Relaxed structures from a DFT study of these cases:
- a 2-atom Cu cluster on bare monoclinic WO3(001)
- a single Cu adatom on bare monoclinic WO3(001)
- a 3-atom Cu cluster on bare monoclinic WO3(001)
- a 4-atom Cu cluster on bare monoclinic WO3(001)
- a 5-atom Cu cluster on bare monoclinic WO3(001)
- a 6-atom Cu cluster on bare monoclinic WO3(001)

They can include metastable forms and reference structures, such as a clean host or a free molecule. Learned potentials proposed many of the starting structures, and made any amorphous part.

A slab (Cu3O96W32), relaxed in rev-vdW-DF2 with the first 64 atoms held:
131
Lattice="10.4162 0 0 -0.0416 10.4161 0 0 0 34.3" pbc="T T F"
O 4.424 1.112 2
O 9.318 1.441 2.007
O 9.612 6.32 2
O 4.089 6.649 2.007
W 4.149 1.048 3.661
W 9.276 1.123 3.662
O 8.126 4.812 3.746
O 2.88 4.854 3.699
W 4.048 6.331 3.662
W 9.336 6.256 3.661
O 2.897 10.02 3.746
O 8.067 10.062 3.699
O 2.665 2.281 3.782
O 5.56 5.126 3.781
O 7.852 7.489 3.782
O 0.332 10.335 3.781
O 7.857 2.3 4.171
O 0.109 2.528 4.24
O 5.28 2.56 4.194
O 0.368 5.108 4.168
O 2.628 7.508 4.171
O 5.297 7.736 4.24
O 0.051 7.768 4.194
O 5.555 10.316 4.168
W 1.564 3.659 4.407
W 6.673 3.763 4.408
W 6.751 8.867 4.407
W 1.444 8.971 4.408
O 9.296 0.739 5.964
O 3.805 1.02 5.976
O 4.067 5.947 5.964
O 8.992 6.228 5.976
O 1.916 3.687 6.095
O 6.723 4.072 6.104
O 7.103 8.895 6.095
O 1.494 9.28 6.104
W 4.214 0.994 7.665
W 9.344 1.102 7.664
O 0.459 2.131 7.727
O 5.624 2.179 7.666
O 8.207 2.538 7.728
O 0.05 4.708 7.725
W 9.402 6.202 7.665
W 4.115 6.31 7.664
O 5.646 7.339 7.727
O 0.395 7.387 7.666
O 2.978 7.746 7.728
O 5.237 9.916 7.725
O 3.039 2.491 8.233
O 5.211 4.751 8.222
O 2.626 5.152 8.223
O 8.226 7.699 8.233
O -0.018 9.959 8.222
O 7.813 10.36 8.223
W 1.601 3.622 8.293
W 6.707 3.694 8.293
O 7.883 5.107 8.284
W 6.788 8.83 8.293
W 1.478 8.902 8.293
O 2.654 10.315 8.284
O 4.554 1.029 9.857
O 9.432 1.367 9.868
O 9.741 6.237 9.857
O 4.203 6.575 9.868
O 6.733 3.271 9.999
O 1.203 3.58 10.003
O 1.504 8.486 10.002
O 6.414 8.803 10.013
W 4.209 0.998 11.572
W 9.448 0.994 11.575
O 3.064 4.704 11.565
W 4.212 6.183 11.576
W 9.396 6.199 11.571
O 8.284 9.909 11.643
O 2.703 2.101 11.667
O 8.329 4.653 11.67
O 5.738 5.091 11.711
O 7.89 7.307 11.664
O 3.102 9.876 11.684
O 0.504 10.316 11.692
O 7.924 2.052 12.1
O 5.281 2.505 12.142
O 0.494 5.126 12.133
O 2.703 7.295 12.125
O 0.049 7.712 12.139
O 5.684 10.33 12.139
O 0.105 2.466 12.205
W 1.595 3.611 12.208
W 6.829 3.563 12.218
O 5.308 7.668 12.203
W 1.584 8.788 12.205
W 6.783 8.816 12.204
O 4.143 5.743 13.697
O 3.841 0.952 13.814
O 9.014 6.107 13.776
O 9.445 0.648 13.897
O 1.944 3.603 13.931
O 7.147 8.811 13.942
O 1.597 9.124 13.948
O 6.943 3.768 13.974
W 4.269 6.081 15.396
O 3.154 7.647 15.425
W 4.178 0.951 15.509
W 9.372 6.149 15.466
W 9.532 0.85 15.612
O 5.736 7.223 15.57
O 0.452 7.283 15.571
O 5.713 2.009 15.746
O 5.328 9.883 15.697
O 0.527 2.057 15.832
O 5.335 4.627 15.849
O 0.14 4.707 15.789
O 8.358 2.322 16.087
O 3.157 2.41 16.141
O 8.334 7.567 16.119
W 1.707 8.648 16.112
W 6.802 8.757 16.121
W 6.867 3.489 16.221
O 8.013 4.994 16.168
O 2.775 5.138 16.15
O 0.175 9.87 16.241
O 2.816 10.207 16.241
O 7.995 10.216 16.188
W 1.632 3.594 16.27
O 1.931 7.983 17.729
O 6.453 8.597 17.846
O 6.468 3.568 17.935
O 1.441 3.602 17.968
Cu 3.24 6.548 18.211
Cu 5.103 4.983 18.399
Cu 5.393 7.282 18.622

A slab (Cu3O96W32), relaxed in PBEsol with the first 64 atoms held:
131
Lattice="10.4162 0 0 -0.0416 10.4161 0 0 0 34.3" pbc="T T F"
O 4.424 1.112 2
O 9.318 1.441 2.007
O 9.612 6.32 2
O 4.089 6.649 2.007
W 4.149 1.048 3.661
W 9.276 1.123 3.662
O 8.126 4.812 3.746
O 2.88 4.854 3.699
W 4.048 6.331 3.662
W 9.336 6.256 3.661
O 2.897 10.02 3.746
O 8.067 10.062 3.699
O 2.665 2.281 3.782
O 5.56 5.126 3.781
O 7.852 7.489 3.782
O 0.332 10.335 3.781
O 7.857 2.3 4.171
O 0.109 2.528 4.24
O 5.28 2.56 4.194
O 0.368 5.108 4.168
O 2.628 7.508 4.171
O 5.297 7.736 4.24
O 0.051 7.768 4.194
O 5.555 10.316 4.168
W 1.564 3.659 4.407
W 6.673 3.763 4.408
W 6.751 8.867 4.407
W 1.444 8.971 4.408
O 9.296 0.739 5.964
O 3.805 1.02 5.976
O 4.067 5.947 5.964
O 8.992 6.228 5.976
O 1.916 3.687 6.095
O 6.723 4.072 6.104
O 7.103 8.895 6.095
O 1.494 9.28 6.104
W 4.214 0.994 7.665
W 9.344 1.102 7.664
O 0.459 2.131 7.727
O 5.624 2.179 7.666
O 8.207 2.538 7.728
O 0.05 4.708 7.725
W 9.402 6.202 7.665
W 4.115 6.31 7.664
O 5.646 7.339 7.727
O 0.395 7.387 7.666
O 2.978 7.746 7.728
O 5.237 9.916 7.725
O 3.039 2.491 8.233
O 5.211 4.751 8.222
O 2.626 5.152 8.223
O 8.226 7.699 8.233
O -0.018 9.959 8.222
O 7.813 10.36 8.223
W 1.601 3.622 8.293
W 6.707 3.694 8.293
O 7.883 5.107 8.284
W 6.788 8.83 8.293
W 1.478 8.902 8.293
O 2.654 10.315 8.284
O 4.554 1.029 9.857
O 9.432 1.367 9.868
O 9.741 6.237 9.857
O 4.203 6.575 9.868
O 6.738 3.315 10.001
O 1.245 3.578 10.002
O 1.511 8.516 9.995
O 6.446 8.794 10.01
W 4.248 1.002 11.573
W 9.431 1.028 11.578
O 3.055 4.749 11.619
W 4.191 6.23 11.576
W 9.441 6.211 11.574
O 2.757 2.141 11.706
O 8.29 4.726 11.707
O 5.691 5.092 11.745
O 7.944 7.359 11.715
O 3.07 9.935 11.703
O 8.243 9.965 11.663
O 0.463 10.305 11.72
O 7.961 2.138 12.084
O 5.328 2.487 12.104
O 0.483 5.097 12.078
O 2.734 7.346 12.077
O 0.096 7.697 12.095
O 5.668 10.304 12.091
O 0.146 2.453 12.164
W 1.623 3.602 12.2
W 6.816 3.619 12.211
O 5.336 7.662 12.165
W 1.585 8.832 12.206
W 6.804 8.81 12.202
O 9.413 0.689 13.81
O 3.962 0.958 13.81
O 4.126 5.872 13.763
O 9.162 6.15 13.763
O 1.909 3.619 13.927
O 1.623 9.061 13.941
O 6.859 3.811 13.971
O 7.068 8.836 13.955
W 9.479 0.925 15.514
W 4.186 0.963 15.516
W 4.215 6.139 15.461
W 9.412 6.167 15.464
O 5.654 7.316 15.666
O 0.462 2.114 15.778
O 5.656 2.117 15.831
O 0.184 4.757 15.789
O 0.433 7.33 15.766
O 3.082 7.589 15.806
O 5.365 9.964 15.824
O 8.296 2.367 15.856
O 5.38 4.768 16.035
O 8.302 7.588 16.014
O 3.103 2.375 16.103
O 2.831 5.05 16.148
O 8.052 5.029 16.088
W 6.821 8.778 16.128
O 0.147 9.97 16.121
O 8.001 10.245 16.143
W 6.843 3.556 16.167
O 2.822 10.229 16.161
W 1.63 3.588 16.255
W 1.616 8.747 16.26
O 1.406 3.544 17.939
O 6.833 3.5 17.933
O 1.614 8.523 17.945
O 6.615 8.564 17.871
Cu 6.855 4.874 19.135
Cu 6.743 7.228 19.098
Cu 7.055 6.09 21.025

A slab (Cu3O96W32), relaxed in rev-vdW-DF2 with the first 64 atoms held:
131
Lattice="10.4162 0 0 -0.0416 10.4161 0 0 0 34.3" pbc="T T F"
O 4.424 1.112 2
O 9.318 1.441 2.007
O 9.612 6.32 2
O 4.089 6.649 2.007
W 4.149 1.048 3.661
W 9.276 1.123 3.662
O 8.126 4.812 3.746
O 2.88 4.854 3.699
W 4.048 6.331 3.662
W 9.336 6.256 3.661
O 2.897 10.02 3.746
O 8.067 10.062 3.699
O 2.665 2.281 3.782
O 5.56 5.126 3.781
O 7.852 7.489 3.782
O 0.332 10.335 3.781
O 7.857 2.3 4.171
O 0.109 2.528 4.24
O 5.28 2.56 4.194
O 0.368 5.108 4.168
O 2.628 7.508 4.171
O 5.297 7.736 4.24
O 0.051 7.768 4.194
O 5.555 10.316 4.168
W 1.564 3.659 4.407
W 6.673 3.763 4.408
W 6.751 8.867 4.407
W 1.444 8.971 4.408
O 9.296 0.739 5.964
O 3.805 1.02 5.976
O 4.067 5.947 5.964
O 8.992 6.228 5.976
O 1.916 3.687 6.095
O 6.723 4.072 6.104
O 7.103 8.895 6.095
O 1.494 9.28 6.104
W 4.214 0.994 7.665
W 9.344 1.102 7.664
O 0.459 2.131 7.727
O 5.624 2.179 7.666
O 8.207 2.538 7.728
O 0.05 4.708 7.725
W 9.402 6.202 7.665
W 4.115 6.31 7.664
O 5.646 7.339 7.727
O 0.395 7.387 7.666
O 2.978 7.746 7.728
O 5.237 9.916 7.725
O 3.039 2.491 8.233
O 5.211 4.751 8.222
O 2.626 5.152 8.223
O 8.226 7.699 8.233
O -0.018 9.959 8.222
O 7.813 10.36 8.223
W 1.601 3.622 8.293
W 6.707 3.694 8.293
O 7.883 5.107 8.284
W 6.788 8.83 8.293
W 1.478 8.902 8.293
O 2.654 10.315 8.284
O 4.554 1.029 9.857
O 9.432 1.367 9.868
O 9.741 6.237 9.857
O 4.203 6.575 9.868
O 6.737 3.283 10.003
O 1.216 3.579 10.006
O 1.511 8.483 9.997
O 6.416 8.795 10.014
W 4.222 0.999 11.574
W 9.449 0.994 11.577
O 3.085 4.697 11.594
W 4.207 6.196 11.575
W 9.415 6.208 11.575
O 8.276 9.911 11.637
O 2.708 2.091 11.68
O 8.332 4.665 11.696
O 5.735 5.105 11.719
O 7.895 7.309 11.686
O 3.114 9.874 11.693
O 0.508 10.316 11.694
O 7.93 2.073 12.121
O 5.284 2.51 12.131
O 0.508 5.125 12.121
O 2.703 7.28 12.117
O 0.054 7.719 12.124
O 5.695 10.332 12.131
O 0.109 2.466 12.203
W 1.605 3.604 12.212
W 6.827 3.582 12.222
O 5.302 7.673 12.204
W 1.598 8.795 12.218
W 6.788 8.813 12.214
O 9.439 0.594 13.823
O 3.894 0.941 13.829
O 4.154 5.776 13.775
O 9.089 6.133 13.778
O 1.953 3.596 13.933
O 6.871 3.826 13.982
O 7.116 8.811 13.962
O 1.636 9.077 13.952
W 4.182 0.939 15.532
W 9.504 0.875 15.527
W 4.24 6.092 15.472
W 9.41 6.143 15.475
O 5.718 7.235 15.651
O 0.483 7.263 15.718
O 0.524 2.037 15.766
O 5.703 2.048 15.797
O 8.354 2.366 15.831
O 0.156 4.686 15.76
O 3.141 7.591 15.772
O 5.336 9.891 15.797
O 5.358 4.691 16.096
O 8.354 7.596 16.072
W 6.825 8.751 16.149
O 3.152 2.384 16.157
W 6.867 3.512 16.191
O 8.032 5.029 16.15
O 2.804 5.06 16.182
O 0.128 9.891 16.177
O 2.805 10.225 16.226
O 7.975 10.251 16.178
W 1.632 3.564 16.276
W 1.64 8.698 16.279
O 6.575 8.534 17.891
O 6.86 3.391 17.96
O 1.365 3.521 17.961
O 1.642 8.403 17.959
Cu 6.716 7.176 19.136
Cu 6.865 4.79 19.185
Cu 7.064 6.034 21.091

A slab (Cu4O96W32), relaxed in r2SCAN+rVV10 with the first 64 atoms held:
132
Lattice="10.4162 0 0 -0.0416 10.4161 0 0 0 34.3" pbc="T T F"
O 4.424 1.112 2
O 9.318 1.441 2.007
O 9.612 6.32 2
O 4.089 6.649 2.007
W 4.149 1.048 3.661
W 9.276 1.123 3.662
O 8.126 4.812 3.746
O 2.88 4.854 3.699
W 4.048 6.331 3.662
W 9.336 6.256 3.661
O 2.897 10.02 3.746
O 8.067 10.062 3.699
O 2.665 2.281 3.782
O 5.56 5.126 3.781
O 7.852 7.489 3.782
O 0.332 10.335 3.781
O 7.857 2.3 4.171
O 0.109 2.528 4.24
O 5.28 2.56 4.194
O 0.368 5.108 4.168
O 2.628 7.508 4.171
O 5.297 7.736 4.24
O 0.051 7.768 4.194
O 5.555 10.316 4.168
W 1.564 3.659 4.407
W 6.673 3.763 4.408
W 6.751 8.867 4.407
W 1.444 8.971 4.408
O 9.296 0.739 5.964
O 3.805 1.02 5.976
O 4.067 5.947 5.964
O 8.992 6.228 5.976
O 1.916 3.687 6.095
O 6.723 4.072 6.104
O 7.103 8.895 6.095
O 1.494 9.28 6.104
W 4.214 0.994 7.665
W 9.344 1.102 7.664
O 0.459 2.131 7.727
O 5.624 2.179 7.666
O 8.207 2.538 7.728
O 0.05 4.708 7.725
W 9.402 6.202 7.665
W 4.115 6.31 7.664
O 5.646 7.339 7.727
O 0.395 7.387 7.666
O 2.978 7.746 7.728
O 5.237 9.916 7.725
O 3.039 2.491 8.233
O 5.211 4.751 8.222
O 2.626 5.152 8.223
O 8.226 7.699 8.233
O -0.018 9.959 8.222
O 7.813 10.36 8.223
W 1.601 3.622 8.293
W 6.707 3.694 8.293
O 7.883 5.107 8.284
W 6.788 8.83 8.293
W 1.478 8.902 8.293
O 2.654 10.315 8.284
O 4.554 1.029 9.857
O 9.432 1.367 9.868
O 9.741 6.237 9.857
O 4.203 6.575 9.868
O 6.725 3.255 9.98
O 1.222 3.583 9.997
O 1.51 8.475 9.986
O 6.395 8.802 9.993
W 9.466 0.91 11.547
W 4.155 0.982 11.55
W 4.237 6.118 11.548
W 9.316 6.183 11.543
O 3.08 4.706 11.564
O 8.314 4.657 11.57
O 5.76 5.105 11.636
O 7.912 7.354 11.61
O 3.111 9.878 11.627
O 8.265 9.918 11.555
O 0.53 10.309 11.633
O 2.729 2.121 11.655
O 7.963 2.091 12.101
O 5.285 2.505 12.118
O 0.508 5.134 12.1
O 2.738 7.297 12.102
O 0.071 7.706 12.139
O 5.704 10.362 12.088
O 0.126 2.457 12.172
W 6.812 3.502 12.183
W 1.529 3.62 12.181
O 5.314 7.671 12.169
W 1.589 8.712 12.177
W 6.713 8.837 12.174
O 8.994 6.061 13.624
O 9.428 0.588 13.7
O 4.232 5.792 13.712
O 3.954 0.894 13.818
O 1.93 3.581 13.889
O 6.854 3.83 13.902
O 7.074 8.849 13.888
O 1.701 9.103 13.886
W 9.426 6.17 15.294
O 0.463 7.338 15.288
W 9.466 0.88 15.4
W 4.267 6.08 15.413
W 4.174 0.903 15.527
O 0.198 4.748 15.602
O 5.693 7.296 15.638
O 0.453 2.095 15.658
O 8.28 2.324 15.704
O 3.095 7.521 15.748
O 5.623 2.093 15.863
O 8.352 7.594 15.878
O 5.365 9.923 15.904
O 2.847 4.982 16.026
O 8.063 5.027 15.998
O 0.155 9.929 16.002
O 3.047 2.296 16.119
W 1.622 3.546 16.11
O 5.403 4.746 16.095
W 1.6 8.677 16.07
W 6.831 8.749 16.138
O 8.014 10.224 16.072
W 6.848 3.492 16.18
O 2.807 10.129 16.2
O 1.273 8.174 17.731
O 1.302 3.611 17.845
O 7.093 3.504 17.898
Cu 8.483 5.222 17.94
O 6.797 8.524 17.89
Cu 10.276 7.013 18.228
Cu 0.178 4.784 18.69
Cu 8.023 7.359 18.65

A slab (Cu4O96W32), relaxed in r2SCAN+rVV10 with the first 64 atoms held:
132
Lattice="10.4162 0 0 -0.0416 10.4161 0 0 0 34.3" pbc="T T F"
O 4.424 1.112 2
O 9.318 1.441 2.007
O 9.612 6.32 2
O 4.089 6.649 2.007
W 4.149 1.048 3.661
W 9.276 1.123 3.662
O 8.126 4.812 3.746
O 2.88 4.854 3.699
W 4.048 6.331 3.662
W 9.336 6.256 3.661
O 2.897 10.02 3.746
O 8.067 10.062 3.699
O 2.665 2.281 3.782
O 5.56 5.126 3.781
O 7.852 7.489 3.782
O 0.332 10.335 3.781
O 7.857 2.3 4.171
O 0.109 2.528 4.24
O 5.28 2.56 4.194
O 0.368 5.108 4.168
O 2.628 7.508 4.171
O 5.297 7.736 4.24
O 0.051 7.768 4.194
O 5.555 10.316 4.168
W 1.564 3.659 4.407
W 6.673 3.763 4.408
W 6.751 8.867 4.407
W 1.444 8.971 4.408
O 9.296 0.739 5.964
O 3.805 1.02 5.976
O 4.067 5.947 5.964
O 8.992 6.228 5.976
O 1.916 3.687 6.095
O 6.723 4.072 6.104
O 7.103 8.895 6.095
O 1.494 9.28 6.104
W 4.214 0.994 7.665
W 9.344 1.102 7.664
O 0.459 2.131 7.727
O 5.624 2.179 7.666
O 8.207 2.538 7.728
O 0.05 4.708 7.725
W 9.402 6.202 7.665
W 4.115 6.31 7.664
O 5.646 7.339 7.727
O 0.395 7.387 7.666
O 2.978 7.746 7.728
O 5.237 9.916 7.725
O 3.039 2.491 8.233
O 5.211 4.751 8.222
O 2.626 5.152 8.223
O 8.226 7.699 8.233
O -0.018 9.959 8.222
O 7.813 10.36 8.223
W 1.601 3.622 8.293
W 6.707 3.694 8.293
O 7.883 5.107 8.284
W 6.788 8.83 8.293
W 1.478 8.902 8.293
O 2.654 10.315 8.284
O 4.554 1.029 9.857
O 9.432 1.367 9.868
O 9.741 6.237 9.857
O 4.203 6.575 9.868
O 6.738 3.256 9.985
O 1.211 3.596 9.998
O 1.512 8.451 9.977
O 6.377 8.79 9.986
W 9.469 0.882 11.538
W 4.133 0.977 11.545
W 4.245 6.126 11.549
W 9.319 6.195 11.546
O 8.236 9.917 11.488
O 2.727 2.14 11.6
O 3.078 4.723 11.583
O 8.321 4.667 11.597
O 5.751 5.099 11.621
O 7.909 7.347 11.609
O 3.091 9.865 11.594
O 0.536 10.287 11.59
O 7.98 2.093 12.137
O 5.298 2.49 12.125
O 0.489 5.123 12.119
O 2.744 7.291 12.116
O 0.067 7.698 12.123
O 5.684 10.348 12.107
O 0.146 2.424 12.198
W 6.817 3.496 12.159
W 1.525 3.62 12.17
O 5.318 7.658 12.193
W 1.592 8.7 12.178
W 6.715 8.841 12.18
O 9.434 0.379 13.603
O 3.815 0.884 13.687
O 9.006 6.15 13.715
O 4.251 5.812 13.811
O 1.974 3.612 13.869
O 6.838 3.936 13.864
O 7.135 8.847 13.874
O 1.665 9.034 13.898
W 9.486 0.908 15.252
O 8.308 2.349 15.262
W 4.18 0.938 15.376
O 0.487 2.088 15.377
O 5.602 2.159 15.429
W 9.36 6.163 15.403
W 4.303 6.04 15.518
O 0.215 4.766 15.619
O 0.422 7.326 15.585
O 5.382 9.994 15.748
O 5.659 7.322 15.758
W 1.607 3.541 16.044
W 6.899 3.458 16.001
O 3.074 7.449 15.956
O 0.147 9.966 15.963
O 3.057 2.27 16.064
O 2.87 4.916 16.12
O 8.111 4.932 16.111
O 8.288 7.568 16.069
W 1.663 8.661 16.143
O 2.843 10.124 16.059
O 5.464 4.713 16.191
W 6.802 8.784 16.212
O 8.014 10.367 16.159
O 7.133 2.74 17.587
O 1.162 3.344 17.743
Cu 8.267 1.135 17.846
O 1.348 8.651 17.863
O 6.637 8.815 17.902
Cu 10.327 10.136 17.927
Cu 0 2.068 18.393
Cu 9.387 0.562 19.823

A slab (Cu4O96W32), relaxed in r2SCAN+rVV10 with the first 64 atoms held:
132
Lattice="10.4162 0 0 -0.0416 10.4161 0 0 0 34.3" pbc="T T F"
O 4.424 1.112 2
O 9.318 1.441 2.007
O 9.612 6.32 2
O 4.089 6.649 2.007
W 4.149 1.048 3.661
W 9.276 1.123 3.662
O 8.126 4.812 3.746
O 2.88 4.854 3.699
W 4.048 6.331 3.662
W 9.336 6.256 3.661
O 2.897 10.02 3.746
O 8.067 10.062 3.699
O 2.665 2.281 3.782
O 5.56 5.126 3.781
O 7.852 7.489 3.782
O 0.332 10.335 3.781
O 7.857 2.3 4.171
O 0.109 2.528 4.24
O 5.28 2.56 4.194
O 0.368 5.108 4.168
O 2.628 7.508 4.171
O 5.297 7.736 4.24
O 0.051 7.768 4.194
O 5.555 10.316 4.168
W 1.564 3.659 4.407
W 6.673 3.763 4.408
W 6.751 8.867 4.407
W 1.444 8.971 4.408
O 9.296 0.739 5.964
O 3.805 1.02 5.976
O 4.067 5.947 5.964
O 8.992 6.228 5.976
O 1.916 3.687 6.095
O 6.723 4.072 6.104
O 7.103 8.895 6.095
O 1.494 9.28 6.104
W 4.214 0.994 7.665
W 9.344 1.102 7.664
O 0.459 2.131 7.727
O 5.624 2.179 7.666
O 8.207 2.538 7.728
O 0.05 4.708 7.725
W 9.402 6.202 7.665
W 4.115 6.31 7.664
O 5.646 7.339 7.727
O 0.395 7.387 7.666
O 2.978 7.746 7.728
O 5.237 9.916 7.725
O 3.039 2.491 8.233
O 5.211 4.751 8.222
O 2.626 5.152 8.223
O 8.226 7.699 8.233
O -0.018 9.959 8.222
O 7.813 10.36 8.223
W 1.601 3.622 8.293
W 6.707 3.694 8.293
O 7.883 5.107 8.284
W 6.788 8.83 8.293
W 1.478 8.902 8.293
O 2.654 10.315 8.284
O 4.554 1.029 9.857
O 9.432 1.367 9.868
O 9.741 6.237 9.857
O 4.203 6.575 9.868
O 6.725 3.259 9.982
O 1.221 3.595 10
O 1.504 8.472 9.986
O 6.38 8.816 9.986
W 9.463 0.906 11.544
W 4.148 0.977 11.549
W 4.242 6.121 11.548
W 9.299 6.197 11.54
O 7.899 7.361 11.543
O 8.255 9.922 11.54
O 2.728 2.118 11.644
O 3.071 4.714 11.575
O 8.309 4.662 11.591
O 5.755 5.096 11.63
O 3.107 9.87 11.612
O 0.526 10.305 11.631
O 7.958 2.095 12.096
O 5.281 2.498 12.119
O 0.482 5.132 12.14
O 2.729 7.291 12.092
O 0.061 7.706 12.14
O 5.694 10.354 12.131
O 0.123 2.457 12.158
W 6.805 3.498 12.185
W 1.519 3.628 12.172
O 5.312 7.668 12.164
W 1.587 8.707 12.167
W 6.718 8.835 12.181
O 8.865 6.171 13.629
O 9.402 0.6 13.681
O 4.253 5.83 13.709
O 3.905 0.887 13.822
O 1.931 3.554 13.878
O 6.828 3.823 13.909
O 7.157 8.778 13.866
O 1.72 9.102 13.875
O 0.44 7.335 15.202
W 9.41 6.157 15.273
W 9.442 0.881 15.384
W 4.278 6.098 15.414
W 4.151 0.861 15.527
O 0.182 4.759 15.48
O 0.404 2.116 15.67
O 8.226 2.305 15.679
O 5.733 7.276 15.679
O 3.087 7.509 15.791
O 5.379 9.909 15.811
O 5.574 2.082 15.877
O 0.16 9.941 15.922
O 2.844 4.976 15.961
O 8.051 5.014 15.989
W 1.568 8.662 16.039
O 3.001 2.276 16.117
W 1.623 3.548 16.059
O 5.381 4.739 16.089
O 8.035 10.206 16.098
W 6.804 3.47 16.154
O 8.468 7.554 16.22
W 6.833 8.743 16.239
O 2.804 10.098 16.235
O 1.079 8.164 17.654
O 1.262 3.738 17.778
O 7.035 3.492 17.884
Cu 8.307 5.139 17.938
Cu 9.766 7.214 17.884
O 6.645 8.665 17.923
Cu 0.18 5.034 18.508
Cu 9.078 6.139 19.857

A slab (Cu4O96W32), relaxed in r2SCAN+rVV10 with the first 64 atoms held:
132
Lattice="10.4162 0 0 -0.0416 10.4161 0 0 0 34.3" pbc="T T F"
O 4.424 1.112 2
O 9.318 1.441 2.007
O 9.612 6.32 2
O 4.089 6.649 2.007
W 4.149 1.048 3.661
W 9.276 1.123 3.662
O 8.126 4.812 3.746
O 2.88 4.854 3.699
W 4.048 6.331 3.662
W 9.336 6.256 3.661
O 2.897 10.02 3.746
O 8.067 10.062 3.699
O 2.665 2.281 3.782
O 5.56 5.126 3.781
O 7.852 7.489 3.782
O 0.332 10.335 3.781
O 7.857 2.3 4.171
O 0.109 2.528 4.24
O 5.28 2.56 4.194
O 0.368 5.108 4.168
O 2.628 7.508 4.171
O 5.297 7.736 4.24
O 0.051 7.768 4.194
O 5.555 10.316 4.168
W 1.564 3.659 4.407
W 6.673 3.763 4.408
W 6.751 8.867 4.407
W 1.444 8.971 4.408
O 9.296 0.739 5.964
O 3.805 1.02 5.976
O 4.067 5.947 5.964
O 8.992 6.228 5.976
O 1.916 3.687 6.095
O 6.723 4.072 6.104
O 7.103 8.895 6.095
O 1.494 9.28 6.104
W 4.214 0.994 7.665
W 9.344 1.102 7.664
O 0.459 2.131 7.727
O 5.624 2.179 7.666
O 8.207 2.538 7.728
O 0.05 4.708 7.725
W 9.402 6.202 7.665
W 4.115 6.31 7.664
O 5.646 7.339 7.727
O 0.395 7.387 7.666
O 2.978 7.746 7.728
O 5.237 9.916 7.725
O 3.039 2.491 8.233
O 5.211 4.751 8.222
O 2.626 5.152 8.223
O 8.226 7.699 8.233
O -0.018 9.959 8.222
O 7.813 10.36 8.223
W 1.601 3.622 8.293
W 6.707 3.694 8.293
O 7.883 5.107 8.284
W 6.788 8.83 8.293
W 1.478 8.902 8.293
O 2.654 10.315 8.284
O 4.554 1.029 9.857
O 9.432 1.367 9.868
O 9.741 6.237 9.857
O 4.203 6.575 9.868
O 6.732 3.263 9.987
O 1.19 3.602 9.986
O 1.496 8.464 9.981
O 6.405 8.798 9.999
W 9.469 0.914 11.549
W 4.119 0.983 11.541
O 3.068 4.715 11.535
W 4.231 6.116 11.545
O 2.718 2.15 11.555
O 8.334 4.667 11.611
O 5.755 5.1 11.632
W 9.34 6.185 11.551
O 7.921 7.333 11.649
O 3.081 9.869 11.583
O 8.257 9.924 11.567
O 0.527 10.308 11.632
O 7.962 2.091 12.098
O 5.294 2.498 12.143
O 0.51 5.147 12.119
O 2.734 7.306 12.098
O 0.058 7.707 12.119
O 5.676 10.341 12.126
O 0.125 2.457 12.168
W 6.814 3.504 12.168
W 1.532 3.623 12.176
O 5.315 7.663 12.167
W 1.578 8.71 12.186
W 6.71 8.834 12.175
O 3.703 0.928 13.632
O 9.469 0.596 13.709
O 4.172 5.789 13.686
O 9.101 6.098 13.808
O 1.964 3.58 13.861
O 6.941 3.905 13.879
O 7.116 8.787 13.884
O 1.611 9.037 13.909
O 5.655 2.156 15.21
W 4.221 0.973 15.284
W 9.498 0.881 15.41
W 4.212 6.085 15.386
W 9.351 6.076 15.512
O 5.59 7.334 15.641
O 5.383 9.994 15.555
O 0.516 2.072 15.67
O 8.302 2.299 15.747
O 2.999 7.508 15.688
O 0.194 4.709 15.795
O 0.353 7.294 15.873
W 6.81 3.468 16.032
O 5.4 4.747 15.956
O 2.833 10.216 16.004
O 8.036 10.182 16.007
O 3.218 2.337 16.141
O 2.85 4.993 16.094
O 8.192 7.482 16.094
W 6.807 8.752 16.072
O 0.16 9.945 16.083
W 1.644 3.527 16.23
O 8.047 4.892 16.224
W 1.583 8.682 16.162
O 6.383 2.947 17.668
O 6.474 8.85 17.808
O 1.451 3.445 17.914
O 1.819 8.709 17.89
Cu 3.146 10.355 17.916
Cu 4.868 1.862 18.054
Cu 5.363 10.045 18.63
Cu 3.881 0.826 19.908
